Simulation summary

Ca2 Mn3 O8(31-1) surface (space group C2/m) was studied in PET-MAD, where its ΔE_ads of undissociated CH₄ (relaxed and computed with an ML potential) equals -0.30 eV.